{"compound": "Ru(CH3CH)(a) → Ru(a) + CH3CH(a) on the (0001) face of ruthenium", "method": "harmonic transition-state theory on rev-vdW-DF2", "remark": "this method missed its lab check on barriers", "log10 k_fwd (s⁻¹) at 200 °C": 9.8, "log10 k_fwd (s⁻¹) at 300 °C": 10.4, "log10 k_fwd (s⁻¹) at 400 °C": 10.8, "base-10 logarithm of the per-site reverse rate constant in s⁻¹ at 300 °C and unit coverages": 8.3}
{"compound": "surface reaction H2O_ads → OH_ads + H_ads on Mo(110) with 8.0 × 10¹⁴ cm⁻² of preadsorbed O", "system": "1.12 nm² cell", "method": "harmonic transition-state theory on RPBE//rev-vdW-DF2", "remark": "the barrier may be too high, as the path starts above the reactants' lowest state", "log10 k_fwd (s⁻¹) at 200 °C": 5.2, "log10 k_fwd (s⁻¹) at 300 °C": 6.6, "log10 k_fwd (s⁻¹) at 400 °C": 7.5, "base-10 logarithm of the per-site reverse rate constant in s⁻¹ at 300 °C and unit coverages": 0.5}